First-principles data

TiWS2Te2 (space group P-6m2)
functional: GGA-PBEsol
remark: doubtful: it includes the strain energy of another functional's geometry
heat of formation: -0.68 eV per atom

BaFe₂Se₄ (space group I4/m)
functional: GGA-PBEsol
remark: not the ground state
heat of formation: -0.74 eV per atom

TaTi₂AlB₈ (space group P6/mmm)
functional: GGA-PBEsol
heat of formation: -0.75 eV per atom

NbWS₄ (space group Amm2)
functional: RPA@r2SCAN
heat of formation: -1.08 eV per atom

LaPdSn₂Si (space group I4mm)
functional: HSE
heat of formation: -0.72 eV per atom

Y₃CoNi₂ (space group P4/mmm)
functional: BEEF-vdW
heat of formation: -0.34 eV per atom

Zn2STe (space group R3m)
functional: r2SCAN+SOC
remark: doubtful: it includes the strain energy of another functional's geometry
heat of formation: -0.70 eV per atom

B19 TiPd (space group Pmma)
functional: DFT-LDA
remark: doubtful: it includes the strain energy of another functional's geometry
heat of formation: -0.57 eV per atom

Hg₂Mg₃S₃Te₂ (space group R3m)
functional: DFT-LDA
remark: doubtful: it includes the strain energy of another functional's geometry
heat of formation: -0.78 eV per atom

CrCu₃ (space group Pm3̄m)
functional: SevenNet-l3i5 (machine-learned potential)
remark: not the ground state
heat of formation: 0.22 eV per atom

CsLiCdF6 (space group P312)
functional: HSE
heat of formation: -1.80 eV per atom

YTiN₂ (space group R3̄m)
functional: MS-PBEl
heat of formation: -1.58 eV per atom

YCuS₂ (space group P2/m)
functional: WC
remark: doubtful: it includes the strain energy of another functional's geometry
heat of formation: -1.45 eV per atom

TiNbMoAl₅ (space group P4/mmm)
functional: optB88-vdW
remark: doubtful: it includes the strain energy of another functional's geometry
heat of formation: -0.27 eV per atom

Mo₂WB₆ (space group R3̄m)
functional: PET-MAD-S 1.6 (machine-learned potential)
heat of formation: -0.21 eV per atom

SnPt₂S₂Se₄ (space group C2/m)
functional: DFT-LDA
remark: doubtful: it includes the strain energy of another functional's geometry
heat of formation: -0.45 eV per atom